Cu2Ag2Co (I4/mmm, #139) by DFT-PBEsol → B0 151 GPa